* Lu$_2$S$_2$Te (space group Immm), lattice parameters set to Y$_2$S$_2$Te values: HSE06 calculated smallest direct gap 3.077 eV